DFT results

| Crystal | Symmetry | System | Functional | Remark | Result |
|---|---|---|---|---|---|
| PtAl | P2_13 | freestanding 0.69 nm (110) film, 12 atomic planes, both surfaces truncated at the Al plane 0.65 Å above the next Al/Pt plane | RPBE on rescaled r2SCAN geometries | not checked against measurements | excess energy with respect to bulk at 0 K 0.418 eV per atom; surface excess energy based on nominal area at 0 K 1.55 J/m2 |
| CoSi2 | Fm-3m | freestanding 0.71 nm (100) film, 5 atomic layers, symmetric Si termination | PBEsol on rescaled r2SCAN geometries | not checked against measurements | energy ΔE above the bulk crystal at T = 0 K with diamond-phase Si as the reservoir for atoms in excess of stoichiometry 0.395 eV per atom; surface energy per nominal area at 0 K (excess atoms referenced to diamond-cubic Si) 1.79 J/m2 |
| RuAl | Pm-3m | free-standing 1.48 nm thick (110) film, 7 atomic layers | PBEsol on rescaled r2SCAN geometries | not checked against measurements | excess energy with respect to bulk at 0 K 0.283 eV per atom; surface excess energy based on nominal area at 0 K 2.53 J/m2 |
| CuAl2 | I4/mcm | freestanding 0.71 nm (110) film, 7-atomic-layer slab, Al-terminated on both sides, unrelaxed spacing of 0.77 Å to the subsurface Cu layer | RPBE on rescaled r2SCAN geometries | not checked against measurements | formation energy per atom relative to the bulk compound at 0 K (chemical potential of excess atoms taken from copper metal) 0.201 eV per atom; surface energy per nominal area at 0 K (excess atoms referenced to Cu metal) 0.76 J/m2 |
| Rh | Fm-3m | freestanding 0.66 nm (111) film, number of atomic layers N = 3 | PBEsol on rescaled r2SCAN geometries | not checked against measurements | excess energy with respect to bulk at 0 K 0.618 eV per atom; surface excess energy based on nominal area at 0 K 2.40 J/m2 |
| Ir | Fm-3m | free-standing 1.35 nm thick (100) film, 7 atomic layers | r2SCAN | not checked against measurements | excess energy with respect to bulk at 0 K 0.415 eV per atom; surface excess energy based on nominal area at 0 K 3.14 J/m2 |
| NiSi | Pnma | suspended 0.74 nm diameter [001]-oriented nanowire, Ni10Si10 per period, 20 atoms in total | r2SCAN | not checked against measurements; partly reconstructed from the ideal cut | excess energy with respect to bulk at 0 K 0.859 eV per atom; surface excess energy based on nominal area at 0 K 2.13 J/m2 |
| Ru | P6_3/mmc | suspended 0.99 nm diameter [0001]-oriented nanowire, 24 atoms per unit cell | r2SCAN | not checked against measurements; magnetic here, unlike the bulk, perhaps spuriously | excess energy with respect to bulk at 0 K 1.194 eV per atom; surface excess energy based on nominal area at 0 K 3.48 J/m2 |
| TiN | Fm-3m | suspended 0.96 nm diameter [100]-oriented nanowire, Ti16N16 per period, 32 atoms in total | PBEsol on rescaled r2SCAN geometries | not checked against measurements | excess energy with respect to bulk at 0 K 0.468 eV per atom; surface excess energy based on nominal area at 0 K 1.91 J/m2 |
| W | Im-3m | freestanding 0.48 nm (100) film, number of atomic layers N = 3 | PBEsol on rescaled r2SCAN geometries | not checked against measurements | excess energy with respect to bulk at 0 K 1.881 eV per atom; surface excess energy based on nominal area at 0 K 4.54 J/m2 |
| RuSi | Pm-3m | free-standing 0.44 nm thick (100) film, 3 atomic layers, both faces Si-terminated | r2SCAN | not checked against measurements | energy ΔE above the bulk crystal at T = 0 K with diamond-phase Si as the reservoir for atoms in excess of stoichiometry 0.729 eV per atom; surface energy per nominal area at 0 K (excess atoms referenced to diamond-cubic Si) 2.06 J/m2 |
| RhAl | Pm-3m | freestanding 2.32 nm (110) film, number of atomic layers N = 11 | RPBE on rescaled r2SCAN geometries | not checked against measurements | excess energy with respect to bulk at 0 K 0.117 eV per atom; surface excess energy based on nominal area at 0 K 1.60 J/m2 |
| RhSi | P213 | free-standing 1.15 nm diameter [100] nanowire, 38 atoms per repeat, as Rh19Si19 | PBEsol on rescaled r2SCAN geometries | not checked against measurements | excess energy with respect to bulk at 0 K 0.549 eV per atom; surface excess energy based on nominal area at 0 K 1.98 J/m2 |
| NiAl | Pm-3m | freestanding 1.82 nm (110) film, number of atomic layers N = 9 | RPBE on rescaled r2SCAN geometries | not checked against measurements | excess energy with respect to bulk at 0 K 0.120 eV per atom; surface excess energy based on nominal area at 0 K 1.44 J/m2 |
| IrAl | Pm-3m | suspended 0.98 nm diameter [110]-oriented nanowire, Al12Ir12 per period, 24 atoms in total | r2SCAN | not checked against measurements | excess energy with respect to bulk at 0 K 0.935 eV per atom; surface excess energy based on nominal area at 0 K 2.75 J/m2 |
| NbAs | I41md | free-standing 0.61 nm diameter [110] nanowire, 8 atoms per repeat, as Nb4As4 | RPBE on rescaled r2SCAN geometries | not checked against measurements; partly reconstructed from the ideal cut | excess energy with respect to bulk at 0 K 0.515 eV per atom; surface excess energy based on nominal area at 0 K 0.70 J/m2 |
| CoAl | Pm-3m | free-standing 1.06 nm diameter [111] nanowire, 38 atoms per repeat, as Al19Co19 | RPBE on rescaled PBEsol geometries | not checked against measurements | excess energy with respect to bulk at 0 K 0.613 eV per atom; surface excess energy based on nominal area at 0 K 2.23 J/m2 |
| WC | P-6m2 | free-standing 0.76 nm thick (10-10) film, 6 atomic layers, unlike faces with the top one C-terminated | PBEsol on rescaled r2SCAN geometries | not checked against measurements | excess energy with respect to bulk at 0 K 0.688 eV per atom; surface excess energy based on nominal area at 0 K 4.03 J/m2 |
| Pt | Fm-3m | freestanding 2.94 nm (111) film, number of atomic layers N = 13 | r2SCAN on rescaled PBEsol geometries | not checked against measurements | excess energy with respect to bulk at 0 K 0.109 eV per atom; surface excess energy based on nominal area at 0 K 1.68 J/m2 |
| TiSi2 | Fddd | suspended 0.95 nm diameter [100]-oriented nanowire, crystal axes a, b, c in increasing length, each repeating unit containing 24 atoms as Ti8Si16 | r2SCAN | not checked against measurements; partly reconstructed from the ideal cut; magnetic here, unlike the bulk, perhaps spuriously | excess energy with respect to bulk at 0 K 0.720 eV per atom; surface excess energy based on nominal area at 0 K 1.95 J/m2 |
| Au | Fm-3m | free-standing 0.95 nm thick (111) film, 4 atomic layers | RPBE on rescaled r2SCAN geometries | not checked against measurements | excess energy with respect to bulk at 0 K 0.124 eV per atom; surface excess energy based on nominal area at 0 K 0.52 J/m2 |
| PtSi | Pnma | free-standing 0.72 nm thick (010) film, 4 atomic layers | RPBE on rescaled r2SCAN geometries | not checked against measurements | excess energy with respect to bulk at 0 K 0.332 eV per atom; surface excess energy based on nominal area at 0 K 1.25 J/m2 |
| TaAs | I4_1md | freestanding 0.67 nm (112) film, Ta-terminated upper face, dissimilar lower face, 6 atomic layers | RPBE on rescaled r2SCAN geometries | not checked against measurements | excess energy with respect to bulk at 0 K 0.544 eV per atom; surface excess energy based on nominal area at 0 K 1.66 J/m2 |
| Mo | Im-3m | suspended 1.64 nm diameter [111]-oriented nanowire, 37 atoms per unit cell | PBEsol on rescaled r2SCAN geometries | not checked against measurements | excess energy with respect to bulk at 0 K 0.771 eV per atom; surface excess energy based on nominal area at 0 K 3.29 J/m2 |